KICl (space group I4/mmm) was studied in r2SCAN+rVV10, where its highest Γ-point phonon frequency without LO–TO splitting equals 205 cm-1, its wavenumber of the most intense Raman band in the 150–450 cm⁻¹ region equals 165 cm-1, its absolute Raman efficiency of the dominant line in the 150–450 cm⁻¹ window equals 2251.7 10⁻⁹ per cm and steradian, its total Raman efficiency S_tot in the 150–450 cm⁻¹ window without LO lines equals 2567.1 10⁻⁹ per cm and steradian and its area of the strongest Raman peak at 150–450 cm⁻¹ normalized to the total area above 50 cm⁻¹ (LO phonons omitted) equals 62 %.